Calculated properties

We ran r²SCAN+rVV10 on SiMe2(NMe2)2 adsorbed on bare rutile SnO2(110) (adsorbed without dissociation, 0.78/nm²) (remark: at best metastable, as a reacted form is lower in r2SCAN+rVV10) and found that its shortest N(adsorbate)-Sn(surface) bond length is 2.43 Å, its largest Si-N bond length change, adsorbed minus free molecule is 0.115 Å, its largest C-N bond length change, adsorbed minus free molecule is 0.053 Å and its largest Si-C bond length change, adsorbed minus free molecule is -0.023 Å.